First-principles data

Formula	Symmetry	Case	Method	Remark	Result
TmAuW2O8	P2/c	-	HSE06 hybrid DFT	4f moments left out	magnetic moment 0.00 Bohr magnetons per atom
trigonal Ga<sub>2</sub>Al<sub>4</sub>O<sub>9</sub>	P-3c1	-	DFT (PBEsol)	-	V/N 8.9 Å^3/atom
monoclinic CaZn<sub>7</sub>Te<sub>8</sub>O<sub>32</sub>	C2	(021) facet	r2SCAN meta-GGA	-	surface energy per unit area 0.78 J m-2
CdSiAsP	Cc	-	HSE06 hybrid DFT	-	E<sub>f</sub> -0.23 eV/atom
monoclinic La<sub>2</sub>Rh<sub>2</sub>Zn	C2/c	-	r2SCAN meta-GGA	-	V/N 22.0 Å^3/atom
tetragonal Mg<sub>2</sub>Cd<sub>3</sub>Se<sub>5</sub>	I-4m2	-	r2SCAN meta-GGA	-	r2SCAN electronic dielectric constant 5.41
cubic ScAg<sub>2</sub>Al	Fm-3m	-	r2SCAN meta-GGA	-	density ρ 6.77 g cm⁻³; energy relative to the most stable decomposition products -11 meV per atom; cohesive energy per atom 3.67 eV/atom; density of states at the Fermi level 0.37 per eV per atom
FeTi2O2(PO4)2	P21/c	-	r²SCAN+U	the magnetic order is undecided	magnetic moment 0.27 Bohr magnetons per atom